r2SCAN+rVV10 run on HfZrTi2O8 (No. 44), Sb-on-Ti substitution (SbTi) (site 1 of 2), 1 in 6 (remark: doubtful: it includes the strain energy of another functional's geometry) finished: substitution energy = 6.14 eV
WC run on Na3As-type trirubidium arsenide (No. 194), (0001) facet, 16.3 Å film (remark: doubtful: it includes the strain energy of another functional's geometry) finished: surface energy = 0.29 J/m²
PBEsol run on MgNiH2 (P4/mmm), neutral Ni vacancy, under +1% of biaxial strain in the (001) plane (on the ordered crystal's own axes), 32-atom cell finished: mean outward relaxation of the nearest neighbours around the defect = 0.064 Å, maximum host-atom displacement = 0.158 Å
r2SCAN+D3(BJ) run on HfZr2WO8 (No. 115) finished: cell volume per atom = 10.7 Å^3/atom
r2SCAN run on Cs2Ga2Br3Cl3 (No. 42), (110) facet, 11.3 Å film finished: ionization energy = 5.70 eV
LDA run on SnGeSi (No. 156), Al-on-Sn substitution (AlSn) (next to 4 Ge), 1 in 8 finished: N(E) within ~0.4 eV of EF = 0.151 states/eV per atom
rev-vdW-DF2 run on β-Si3N4 (P63/m), (0001) surface, 7.3 Å film finished: ionization energy = 6.02 eV
rSCAN run on GeSiO4 (C2) finished: directionally averaged hole effective mass (harmonic mean) = 2.758 m_0
PBEsol run on Li2AlGa2As (P3m1), (11-20) surface, 4.3 Å film finished: ionization energy = 3.62 eV
PBE run on AlGaN2 (No. 156), neutral H interstitial defect (H_i), 36-atom cell, from the pure elements (remark: doubtful: it includes the strain energy of another functional's geometry) finished: formation enthalpy = 3.52 eV
PBE run on PdCo2 (No. 164), (10-10) facet, 6.8 Å film finished: calculated band gap = 0.00 eV
PBE run on IrCoGe2 (No. 4), (001) facet, 4.8 Å film (remark: doubtful: it includes the strain energy of another functional's geometry) finished: surface energy = 1.01 J/m²
PBE run on ScBiSb2Te6, neutral Te vacancy (VTe) (site 2 of 6) in a sheet, 20-atom cell (remark: doubtful) finished: ionization energy = 4.87 eV
HSE03 run on InGa2Al2Sb5 (Cm), neutral In-on-Al antisite (site 1 of 2), 30-atom cell finished: calculated widest DOS gap near the Fermi level EF = 0.422 eV, calculated occupied-unoccupied gap = 0.422 eV
PBEsol run on HfZrSi2Se2 (No. 99) finished: calculated band gap = 0.00 eV
r2SCAN run on hexagonal-diamond germanium (No. 194), (11-20) facet, 6.0 Å film, hydrogen-capped finished: ionization energy = 5.08 eV